DFT results

[ωB97X-D3(BJ)] TS for the gas-phase reaction of NH3 with cyclo[OSiH2OSiH2] to give NH2SiH2OSiH2OH, singlet path; second reactant: a molecular model of a siloxane ring of two Si; surface modeled: silica: magnitude of ν_imag = 269 cm-1, overall charge on the first reactant's atoms by Hirshfeld (stockholder) partitioning = 0.35 e
[ωB97X-D3(BJ)] transition state of the gas-phase ligand exchange Pt(acac)2 + AlH3 → PtH(acac) + AlH2(acac), singlet path; acac: acetylacetonate: magnitude of ν_imag = 301 cm-1, Pt–Al bond length (additional bond between the reactants) = 2.93 Å, Mayer bond order (MBO) of the additional Pt–Al bond linking the reactants = 0.14, overall charge on the first reactant's atoms by Hirshfeld (stockholder) partitioning = 0.28 e
[ωB97X-D3(BJ)] transition state for the gas-phase ligand-exchange reaction MoCl4 + Zn(C2H5)2 → Mo(C2H5)Cl3 + Zn(C2H5)Cl, triplet path: magnitude of ν_imag = 87 cm-1, Mo–Zn bond length (additional bond between the reactants) = 2.75 Å, Mayer bond order (MBO) of the additional Mo–Zn bond linking the reactants = 0.17, overall charge on the first reactant's atoms by Hirshfeld (stockholder) partitioning = -0.16 e, net spin population (α − β) on the first reactant moiety = 1.91
[ωB97X-D3(BJ)] transition state of the gas-phase reaction Hf(MeCp)2(CH3)2 + cyclo[OSiH2OSiH2] → Hf(OSiH2OSiH2CH3)(MeCp)2(CH3), singlet path; second reactant: a molecular model of a siloxane ring of two Si; surface modeled: silica: magnitude of ν_imag = 138 cm-1, overall charge on the first reactant's atoms by Hirshfeld (stockholder) partitioning = 0.00 e
[ωB97X-D3(BJ)] the transition state of the gas-phase reaction SiCl3(CH2CH2CH3) + Si(OCH3)(OSiH3)3 → SiCl2(OCH3)(CH2CH2CH3) + SiCl(OSiH3)3, singlet path; second reactant: a molecular model of a methoxy group; surface modeled: silica: magnitude of ν_imag = 89 cm-1, overall charge on the first reactant's atoms by Hirshfeld (stockholder) partitioning = -0.02 e
[ωB97X-D3(BJ)] saddle point for the gas-phase MoO2Cl2 + Si2Cl6 → MoO2(SiCl3)Cl + SiCl4 silylation reaction, singlet path: magnitude of ν_imag = 115 cm-1, Mo–Si bond length (additional bond between the reactants) = 3.08 Å, Mayer bond order (MBO) of the additional Mo–Si bond linking the reactants = 0.22, Mo–Cl bond length (additional bond between the reactants) = 2.77 Å, Mayer bond order (MBO) of the additional Mo–Cl bond linking the reactants = 0.33, overall charge on the first reactant's atoms by Hirshfeld (stockholder) partitioning = -0.03 e
[ωB97X-D3(BJ)] transition state of the gas-phase ligand exchange Ru(C2H5)Cp(CO)2 + Al(CH3)3 → Ru(CH3)Cp(CO)2 + Al(C2H5)(CH3)2, singlet path, step 1 of 2: magnitude of ν_imag = 151 cm-1, Ru–Al bond length (additional bond between the reactants) = 2.70 Å, Mayer bond order (MBO) of the additional Ru–Al bond linking the reactants = 0.20, overall charge on the first reactant's atoms by Hirshfeld (stockholder) partitioning = 0.22 e
[ωB97X-D3(BJ)] transition state of the gas-phase reaction CoCp(CO) + Si(NH2)(OSiH3)3 → CoH(NHSi(OSiH3)3)Cp(CO), triplet path; second reactant: a molecular model of an amino group on oxide; surface modeled: silicon oxynitride: magnitude of ν_imag = 833 cm-1, overall charge on the first reactant's atoms by Hirshfeld (stockholder) partitioning = 0.18 e, net spin population (α − β) on the first reactant moiety = 1.99
[ωB97X-D3(BJ)] transition state of the gas-phase reaction Ru(C2H5)Cp(CO)2 + cyclo[NHSiH2NHSiH2] → Ru(NHSiH2NHSiH2CH2CH3)Cp(CO)2, singlet path; second reactant: a molecular model of a silazane ring of two Si; surface modeled: silicon nitride: magnitude of ν_imag = 185 cm-1, Ru–Si bond length (additional bond between the reactants) = 2.94 Å, Mayer bond order (MBO) of the additional Ru–Si bond linking the reactants = 0.14, overall charge on the first reactant's atoms by Hirshfeld (stockholder) partitioning = 0.27 e
[ωB97X-D3(BJ)] transition state of the gas-phase reaction Hf(CH3O)(MeCp)2(CH3) + C6H5OH → Hf(OC6H5)(MeCp)2(CH3) + CH3OH, singlet path; second reactant: a molecular model of a phenolic hydroxyl; surface modeled: an oxidised carbon mask, or a resist: magnitude of ν_imag = 593 cm-1, overall charge on the first reactant's atoms by Hirshfeld (stockholder) partitioning = 0.09 e
[ωB97X-D3(BJ)] gas-phase TS connecting the reactants WF6 and SiH(NH2)3 with the products WHF5 and SiF(NH2)3, singlet path; second reactant: a molecular model of a hydride on nitride; surface modeled: silicon nitride: magnitude of ν_imag = 104 cm-1, W–Si bond length (additional bond between the reactants) = 3.09 Å, Mayer bond order (MBO) of the additional W–Si bond linking the reactants = 0.18, overall charge on the first reactant's atoms by Hirshfeld (stockholder) partitioning = -0.18 e
[ωB97X-D3(BJ)] transition state of the gas-phase reaction Mo(N(CH3)2)4 + cyclo[CH2SiH2CH2SiH2] → Mo(CH2SiH2CH2SiH2N(CH3)2)(N(CH3)2)3, singlet path; second reactant: a molecular model of a carbosilane ring of two Si; surface modeled: a low-k organosilicate (remark: another of the model's groups binds in the highest saddle, which may lie too low): magnitude of ν_imag = 162 cm-1, Mo–Si bond length (additional bond between the reactants) = 2.64 Å, Mayer bond order (MBO) of the additional Mo–Si bond linking the reactants = 0.33, Mo–H bond length (additional bond between the reactants) = 2.05 Å, Mayer bond order (MBO) of the additional Mo–H bond linking the reactants = 0.26, overall charge on the first reactant's atoms by Hirshfeld (stockholder) partitioning = 0.18 e
[ωB97X-D3(BJ)] transition state of the gas-phase reaction HfCpCl3 + Si(OCH3)(OSiH3)3 → Hf(CH3O)Cl3 + Si(OSiH3)3(cyclo[CHCHCHCHCH]), singlet path; second reactant: a molecular model of a methoxy group; surface modeled: silica (remark: another of the model's groups binds in the highest saddle, which may lie too low): magnitude of ν_imag = 174 cm-1, Hf–O bond length (additional bond between the reactants) = 2.27 Å, Mayer bond order (MBO) of the additional Hf–O bond linking the reactants = 0.34, overall charge on the first reactant's atoms by Hirshfeld (stockholder) partitioning = -0.05 e
[ωB97X-D3(BJ)] transition state of the gas-phase reaction Hf(CH3O)3Cp + HOSiH2OSiH2OH → Hf(OSiH2OSiH2OH)(CH3O)2Cp + CH3OH, singlet path; path: direct proton transfer from the second OH; second reactant: a molecular model of a pair of neighbouring silanols; surface modeled: silica: magnitude of ν_imag = 252 cm-1, Hf–O bond length (additional bond between the reactants) = 2.35 Å, Mayer bond order (MBO) of the additional Hf–O bond linking the reactants = 0.42, overall charge on the first reactant's atoms by Hirshfeld (stockholder) partitioning = -0.02 e
[ωB97X-D3(BJ)] the transition state of the gas-phase abstraction Al(CH3)3 + H → Al(CH2)(CH3)2 + H2, doublet path: magnitude of ν_imag = 1446 cm-1, overall charge on the first reactant's atoms by Hirshfeld (stockholder) partitioning = 0.03 e, net spin population (α − β) on the first reactant moiety = 0.56
[ωB97X-D3(BJ)] WO2Cl2 + N2H4 → WO2(NH2NH)Cl + HCl protolysis transition state in the gas phase, singlet path: magnitude of ν_imag = 559 cm-1, overall charge on the first reactant's atoms by Hirshfeld (stockholder) partitioning = -0.29 e